Simulation summary

4H-silicon carbide (P63mc), Ta_i defect, most stable geometry for each charge state by DD-r²SCAN (remark: not checked against measurements) -> algebraically smallest eigenvalue of Pij, the elastic dipole tensor, in the +1 charge state with EF at the valence-band edge (positive if the crystal expands) 24.7 eV, intermediate principal double-force moment of the defect (elastic dipole, positive = expansive), charge +1, Fermi level at the top of the valence band 26.5 eV, largest principal value of the elastic dipole tensor in charge state +1 with the Fermi level at the VBM (positive for lattice expansion) 29.9 eV
gallium(III) nitride (GaN), Ag_i defect, in the lowest-energy configuration along its migration path by HSE06 (remark: a rival form or path lies close; not checked against measurements) -> algebraically smallest eigenvalue of Pij, the elastic dipole tensor, in the +1 charge state with EF at the valence-band edge (positive if the crystal expands) 21.8 eV, intermediate principal double-force moment of the defect (elastic dipole, positive = expansive), charge +1, Fermi level at the top of the valence band 23.4 eV, largest principal value of the elastic dipole tensor in charge state +1 with the Fermi level at the VBM (positive for lattice expansion) 27.3 eV
diamond cubic Si (Fd-3m), N on Si's site next to interstitial Ni, in its lowest form at each charge by HSE06 -> algebraically smallest eigenvalue of Pij, the elastic dipole tensor, in the +1 charge state with EF at the valence-band edge (positive if the crystal expands) -12.6 eV, intermediate principal double-force moment of the defect (elastic dipole, positive = expansive), charge +1, Fermi level at the top of the valence band -11.7 eV, largest principal value of the elastic dipole tensor in charge state +1 with the Fermi level at the VBM (positive for lattice expansion) 2.0 eV
ferroelectric orthorhombic hafnia, Si_i defect, in the lowest-energy configuration along its migration path by PBEsol (remark: a rival form or path lies close; not checked against measurements) -> lowest principal elastic dipole moment at charge 0 (positive sign: defect expands the lattice) 5.9 eV, P2 (q = 0), elastic dipole tensor eigenvalue with P1 ≤ P2 ≤ P3 (positive for expansion) 19.2 eV, highest principal component of the elastic dipole tensor, P_max (charge state 0, positive for expansion of the host) 26.9 eV